Simulation summary

compound & space group & case & functional & result \\
\hline
GeSb2SeTe3 & R3m, #160 & - & vdW-DF-cx & energy of formation -0.15 eV/atom \\
hexagonal Ni3Sn & - & neutral Sn vacancy defect, Sn-rich limit, 24-atom supercell & PBEsol & defect formation energy 3.61 eV \\
NaLiSbNbO6 & R3, #146 & Mo incorporated on the Sb sublattice, site fraction 1/4 & PBE & net spin moment of the cell 1 μB \\
MgCdTe2 & P3m1 & (11-20) surface, 4.6 Å film & HSE06@PBE & electron affinity 2.97 eV \\